{"compound": "a-In-Zn-O (In:Zn = 1:5) containing an O_i defect", "system": "averaged over sites", "method": "HISS + transition-state theory with r²SCAN prefactors", "remark": "a learned potential made the glass; not checked against measurements; it may sooner change its charge at most sites; a lower hop is often missed", "log10 of the lowest-barrier hop rate per second, charge -2, spare oxide ion moving on, at 100 °C": -2.8, "log10 of the lowest-barrier hop rate per second, charge -2, spare oxide ion moving on, at 250 °C": 1.7, "log10 of the lowest-barrier hop rate per second, charge -2, spare oxide ion moving on, at 400 °C": 4.2}
{"compound": "a-In–Ga–Zn–O with cation ratio In:Ga:Zn = 1:4:1", "system": "O atom (neighbours Ga at 1.80 Å (which has 4 O), Ga at 1.92 Å (6 O), Ga at 1.93 Å (5 O)), melt-quench model no. 2, without defects, 1 eV smearing, energy calibration from the experimental ZnO peak position", "method": "r²SCAN with half a core hole", "remark": "such values missed their lab check; a learned potential made the glass", "rising-edge energy at 0.25 Mb in the O K-edge absorption spectrum [eV]": 532.86, "intensity-weighted mean energy of the O K-edge absorption (528–548 eV) [eV]": 539.91, "O K-edge NEXAFS peak position (1st of 2) [eV]": 535.0, "O K-edge XAS peak position (peak 2 of 2) [eV]": 540.9}
{"compound": "trimolybdenum silicide", "space_group": "Pm-3n, cubic", "system": "Ga diffusion via vacancies, substitutional on the Mo site, paired with V_Mo", "method": "r²SCAN", "Bader atomic charge of gallium in the transition-state configuration [e]": -0.12, "transition-state gallium magnetic moment [μ_B]": 0, "transition-state relaxation volume [Å3]": -3.1, "nearest gallium-molybdenum distance at the transition state [angstrom]": 2.47, "nearest gallium-silicon distance at the transition state [angstrom]": 2.54}
{"compound": "gas-phase protolysis Zr(N(CH3)2)4 + HCOOH → Zr(N(CH3)2)3(HCOO) + HN(CH3)2", "method": "r²SCAN-D4//ωB97X-D3(BJ)", "remark": "the same calculation in ωB97M-V missed its lab check on transition metals' reaction enthalpies", "ΔrH(298 K) [kJ/mol]": -109.7}
{"compound": "gaseous SiHClBrI", "system": "name: bromochloroiodosilane", "method": "G0W0@ωB97X-D3(BJ)//ωB97X-D3(BJ)", "binding energy of occupied level 7, counted from the highest, with levels of like energy grouped [eV]": 17.8}
{"compound": "otherwise bare InAs(110)", "system": "reaction AsH2* → AsH* + H* (decomposition of an adsorbed fragment; the group's H moves to a surface As atom that is three or more bonds from its site) at two bonded surface atoms (In-AsH2 and As-H), surface supercell of 1.57 nm²", "method": "ωB97M-V//r²SCAN+rVV10", "remark": "not checked against measurements; the surface rearranged as it relaxed", "reaction energy [eV]": 1.08, "ΔEr to the product at the lowest-energy site found [eV]": 1.63}
{"compound": "alpha-alumina", "space_group": "R-3c, rhombohedral", "system": "Ca–Zr complex (CaAl–ZrAl), charge +1, spin 1/2, about C1 symmetry, nucleus: Al with 6 O at 1.85 to 1.98 Å, 1.87 Å from the atom with the most spin", "method": "DD-PBE0 on HSE06 geometries", "remark": "the isotropic part lacks core polarization", "isotropic ²⁷Al HFCC [MHz]": -12.1, "²⁷Al dipolar hyperfine coupling b (A∥ = a_iso + 2b) [MHz]": 0.75}
{"compound": "diffusion of the pair of substitutional Ag and a vacancy on Si sites along the (114)[1-10] symmetric tilt grain boundary in C11b WSi2", "method": "r²SCAN", "remark": "not checked against measurements; may be too low, as the bulk's cell is small", "segregation energy referenced to the identical defect in bulk WSi2 (negative values favor segregation) [eV]": -4.03}
{"compound": "indium phosphide", "space_group": "F-43m, cubic", "system": "cleavage along the (100) plane, 5.91 Å × 5.91 Å simulation cell, separated along a stepped cut", "method": "r²SCAN+rVV10 on r²SCAN geometries", "remark": "not checked against measurements; the clean faces are a reconstruction, which may need heat to form; may depend on the slab's thickness", "relaxed work of separation W_sep for the lowest-energy structure found with r2SCAN (both surfaces combined) [J/m²]": 2.16}
{"compound": "Al(CH3)Cl* → Al(CH3)* + Cl* on η2-CuAl(001) (Al/Cu-terminated, axis convention b < c < a)", "method": "RPBE//rev-vdW-DF2", "forward activation barrier from the adsorbed reactant [eV]": 0.53}
{"compound": "a-InGaO (In:Ga = 2:1)", "system": "In atom (bonded to 5 O; 3.60 Å from the defect) at interstitial H (charge -1; as H on metal; nearest metals Ga at 1.6 Å, In at 2.1 Å, In at 2.6 Å, In at 3.2 Å and In at 3.5 Å)", "method": "HSE06 on r²SCAN geometries", "remark": "such values missed their lab check, which had only other elements; a learned potential made the glass; usually not the lowest form at this charge", "¹¹⁵In NMR quadrupolar coupling parameter C_Q [MHz]": 323}
{"compound": "bilayer of boron phosphide on WSSe (S-W-Se from the bottom) in AbA Bc stacking", "system": "stacking order: bottom → top, anions: uppercase, in-plane lattices: strained to match", "method": "HSE06-D3(BJ) on r²SCAN+rVV10 geometries", "remark": "not checked against measurements", "ΔV (top vacuum − bottom vacuum) [mV]": 828.6}
{"compound": "(Zn, Ti) co-doped layered hexagonal Al0.75Sc0.25N with 8.33% Zn and 8.33% Ti on the cation sites, layers held flat", "system": "σ = 0, single SQS configuration, Al28Sc12Ti4Zn4N48", "method": "r²SCAN+rVV10", "remark": "not checked against measurements", "E − Ewz [meV per formula unit]": 73.7}
{"compound": "dimolybdenum carbide", "space_group": "Pbcn, orthorhombic", "system": "Ta diffusing interstitially, setting with a shortest and b longest", "method": "r²SCAN", "remark": "not checked against measurements", "3D migration barrier [eV]": 1.91, "solution energy at the highest saddle point, relative to bulk Ta [eV]": 6.86, "energy of the true interstitial relative to the lowest-energy configuration, in which it occupies a host site [eV]": 0.88, "diffusion barrier between interstitial sites, excluding paths that rest on a host atom's site [eV]": 1.02}
{"compound": "reaction Ni(iPr-amd)2* + H* → Ni(iPr-amd)* + HiPr-amd* on Al-terminated Ni2Al3(10-11)", "system": "HiPr-amd: N,N'-diisopropylacetamidine, iPr-amd: N,N'-diisopropylacetamidinate", "method": "optB88-vdW//rev-vdW-DF2", "remark": "the same calculation in rev-vdW-DF2 missed its lab check; the barrier may be far too high, as the path may not begin at the reactant's lowest pose", "activation energy relative to the separately adsorbed reactants [eV]": 1.85}
{"compound": "oxygen-transfer redox reaction Pt(CH2CHCH2)2(g) + N2O(g) → PtO(CH2CHCH2)2(g) + N2(g)", "method": "ωB97X-D3(BJ)", "remark": "a species has a lower, rearranged form", "ΔrS(298 K, 1 bar) [J/(mol K)]": 20.9, "zero-point energy correction to the reaction enthalpy [kJ/mol]": -6.1}